Computed values

crystal & symmetry & case & theory & remark & total magnetic moment per cell [μ_B] & largest atomic spin magnetic moment [μ_B] \\
\hline
Sr2Mg2Sb3 & P-1 & neutral Sb vacancy (3-fold site), 28-atom cell & DFT (PBEsol) & doubtful: the moment doesn't fit the electron count, so bands are partly filled on this k-mesh & 0.789 & 0.108 \\